compound & symmetry & functional & result \\
\hline
Tl$_2$ScNpS$_4$ & P2/m, #10 & r²SCAN+rVV10 & normalized first moment of the occupied Np 5f projected density of states about the VBM -0.92 eV; number of 3p electrons per sulfur atom in filled states 4.6; normalized first moment of the occupied S 3p projected density of states about the VBM -3.66 eV \\
Mg$_{14}$HfZn & P$\bar{6}$m2, #187 & DFT-r2SCAN & density of states at the Fermi energy 0.44 per eV per atom \\